First-principles data

1. zinc-blende ZnSe (space group F-43m), H interstitial defect neighboring a Se vacancy defect (H_i–Vac_Se), charge +1, C2v symmetry, local vibrational mode: the 3rd highest of 3, a bend or wag of H across its bonds to Zn and Zn: PBEsol at r²SCAN's lattice vibrational wavenumber in the harmonic approximation using a cell with 64 sites and a single k point 586 cm⁻¹
2. amorphous Si3N4 with 4.3 F and 4.3 NH per nm², band of the bend of NH bonded to two Si (mixed with the antisymmetric Si-N stretch of NH bonded to two Si; the higher in wavenumber of 2 such; 4 modes per cell), simulation cell of 1.2 nm²: r²SCAN+rVV10 (remark: such values missed their lab check in r2SCAN+rVV10; one small patch, and a learned potential made the glass) intensity-weighted harmonic frequency ΣI_iω_i/ΣI_i 1113 cm⁻¹
3. monoclinic hafnium dioxide (space group P2_1/c), H interstitial defect neighboring Hf-site In (H_i–In_Hf), charge 0, C1 symmetry, local vibrational mode: the 2nd highest of 2, a bend or wag of H across its bond to O: PBEsol at r²SCAN's lattice harmonic vibrational frequency 898 cm⁻¹
4. bare Si(001) slab with the (2×1) reconstruction, band of the Si-Si stretch of SiH2 bonded to Si (one mode per cell) at the reacting site after the step Si2H6(g) → Si2H5* + H* (at the two atoms of one dimer (bare Si and bare Ge)), simulation cell of 2.4 nm²: r²SCAN+rVV10 (remark: the product may have lower forms) harmonic frequency 424 cm⁻¹
5. Ge(110) covered with hydrogen except at the reacting site, band of the symmetric C-H stretch of CH3 bonded to Si (one mode per cell) at the reacting site after the step SiH3CH3(g) → SiH2CH3* + H* (at two bonded surface atoms (bare Ge and bare Ge)), simulation cell of 1.4 nm²: r²SCAN+rVV10 (remark: the product may have lower forms) harmonic frequency 3017 cm⁻¹, Morse estimate of the anharmonic vibrational wave number 2889 cm⁻¹, harmonic wavenumber after deuteration (H → D) 2165 cm⁻¹
6. wurtzite gallium(III) nitride (space group P6_3mc), Ga-site P (PGa), charge +2, C3v symmetry, local vibrational mode: the 5th highest of 5, in a phonon gap: r²SCAN (remark: its lab check passed, but had no case like this) harmonic vibrational frequency 362 cm⁻¹
7. gaseous AlF2Cl⁺, doublet, cation of: chlorodifluoroaluminium: ωB97X-D3(BJ) harm. freq. (mode 1/6, ascending) 88 cm⁻¹, harm. freq. (mode 2/6, ascending) 184 cm⁻¹, harm. freq. (mode 3/6, ascending) 212 cm⁻¹, harm. freq. (mode 4/6, ascending) 363 cm⁻¹, harm. freq. (mode 5/6, ascending) 773 cm⁻¹, harm. freq. (mode 6/6, ascending) 1096 cm⁻¹
8. sinoite (disilicon dinitride oxide), Si-site B (BSi), charge -1, C1 symmetry, local vibrational mode: the 3rd highest of 3, in a phonon gap: RPBE at r²SCAN's lattice (remark: its lab check passed, but had no case like this; may lie within the host's longitudinal optical band) harmonic vibrational frequency 780 cm⁻¹
9. Q³ α-cristobalite SiO2(101) surface (4.9 SiOH nm⁻²), band of the antisymmetric N-C stretch of CH3 bonded to N (mixed with the rock of CH3 bonded to N; bend of OH bonded to Si; the lower in wavenumber of 2 such; one mode per cell) at the reacting site after the step O-H* + HfCp(NMe2)3 → O-Hf(C5H5)(NMe2)2* + HNMe2, simulation cell of 1.6 nm²: r²SCAN+rVV10 (remark: such values missed their lab check in r2SCAN+rVV10; the product may have lower forms) harmonic frequency 1132 cm⁻¹
10. amorphous Al2O3 with 7.2 OH per nm², band of the symmetric Si-C stretch of CH3 bonded to Si (mixed with the motion of the slab's own bonds; rock of CH3 bonded to Si; one mode per cell) at the reacting site after the step O-H* + SiMe3(NMe2) → O-SiMe3* + HNMe2, 1.1 nm² cell: rev-vdW-DF2 (remark: such values missed their lab check in r2SCAN+rVV10; one small patch, and a learned potential made the glass; the product may have lower forms) harmonic frequency 634 cm⁻¹
11. beta-Ga2O3 (space group C2/m), interstitial N, charge -1, at a 3-fold site of O, Cs symmetry, local vibrational mode: the only one, mainly a stretch of O-N: PBEsol at r²SCAN's lattice (remark: its lab check passed, but had no case like this) harmonic vibrational frequency 1028 cm⁻¹
12. 4H-carborundum, H interstitial defect neighboring Si-site Mg (H_i–Mg_Si), 4H polytype, charge -1, Cs symmetry, local vibrational mode: the 3rd highest of 3, a bend or wag of H across its bond to C, in a phonon gap: PBEsol at r²SCAN's lattice (remark: its lab check passed, but had no case like this) harmonic vibrational frequency 706 cm⁻¹
13. gaseous [(LiCl)2]⁻, doublet, rearranged, anion of: lithium chloride dimer: ωB97X-D3(BJ) (remark: the ion is at best metastable) harm. freq. (mode 1/6, ascending) 49 cm⁻¹, harm. freq. (mode 2/6, ascending) 136 cm⁻¹, harm. freq. (mode 3/6, ascending) 139 cm⁻¹, harm. freq. (mode 4/6, ascending) 203 cm⁻¹, harm. freq. (mode 5/6, ascending) 435 cm⁻¹, harm. freq. (mode 6/6, ascending) 659 cm⁻¹
14. h-boron nitride, H interstitial defect neighboring B-site C (H_i–C_B), at the measured lattice, charge 0, C3v symmetry, local vibrational mode: the only one, mainly a stretch of C-H: PBEsol harmonic vibrational frequency 2976 cm⁻¹
15. gaseous PbOCl⁻, singlet, anion of: chlorooxolead: ωB97X-D3(BJ) harm. freq. (mode 1/3, ascending) 137 cm⁻¹, harm. freq. (mode 2/3, ascending) 217 cm⁻¹, harm. freq. (mode 3/3, ascending) 733 cm⁻¹
16. gaseous MoOFCl⁺, doublet, cation of: chlorofluorooxomolybdenum: ωB97X-D3(BJ) harm. freq. (mode 1/6, ascending) 127 cm⁻¹, harm. freq. (mode 2/6, ascending) 191 cm⁻¹, harm. freq. (mode 3/6, ascending) 267 cm⁻¹, harm. freq. (mode 4/6, ascending) 513 cm⁻¹, harm. freq. (mode 5/6, ascending) 787 cm⁻¹, harm. freq. (mode 6/6, ascending) 1173 cm⁻¹